Calculated properties

With PET-OMAD-S (machine-learned potential), we obtain for ordered Sb₀.₅As₀.₅Bi₃ (space group R3m) a bulk modulus B of 35 GPa.
Calculations on Lu6Pb3O2 (space group I4/mmm) with PBEsol yield a theoretical VBM–CBM gap of 0.0 eV.
Calculations on YGaO₂S (space group P4mm) with HSE06 yield a theoretical Eg (direct) of 3.295 eV.
Calculations on HfZrS₂Te₂ (space group Cm) with r2SCAN+D3(BJ) yield an average volume per atom of 27 Å^3/atom.
With PBEsol, we obtain for TiMo2 (space group Cmmm) (on the lattice of TiNb2) (remark: without LO-TO splitting) a highest-frequency Γ mode without LO–TO splitting of 223 1/cm.
With r2SCAN, we obtain for MgSc₂HfO₆ (space group R3) a softest optical mode frequency at q = 0 (negative if unstable) of 176.0 1/cm.
In experiments on unstrained SiO2 (quartz, P3121), the band gap is 9.3 eV (single crystal, 298 K, indirect). With HSE06, we obtain for orthorhombic tridymite (SiO2) (space group C2221) (+0.8% uniaxial strain along [100]) a theoretical VBM–CBM gap of 7.3 eV.
With SevenNet-l3i5+D3(BJ) (machine-learned potential), we obtain for NaGeSb (space group R3m) (remark: doubtful: it relaxed to a cell whose proportions differ from the given one's by over 8%; without LO-TO splitting) a highest-frequency Γ mode without LO–TO splitting of 168 1/cm.
Calculations on Al5P3Sb2 (space group I-4m2) with r2SCAN yield a softest optical mode frequency at q = 0 (negative if unstable) of 59.48 1/cm, an orientation-averaged phonon thermal conductivity at room temperature of 25.87 W m⁻¹ K⁻¹, a 300 K lattice thermal conductivity (LTC) transverse to the c axis of 32.51 W m⁻¹ K⁻¹ and an orientation-averaged phonon thermal conductivity at room temperature for isotopically pure material of 26.15 W m⁻¹ K⁻¹.
Calculations on LaYIn₂S₆ (space group Pmn2₁) with HSE06 yield a theoretical VBM–CBM gap of 2.5 eV.
Calculations on HfSn₂PtS₈ (space group C2/m) (biaxially strained by -3% in the (100) plane) with PET-OMAD-S (machine-learned potential) yield an average volume per atom of 21 Å^3/atom.
Calculations on VPd2Zn (space group P4/mmm) with mBEEF yield a density of states N(E) averaged over approximately EF ± 0.2 eV of 0.590 states/eV per atom and a ⟨vF⟩ of 4.302 10⁵ m/s.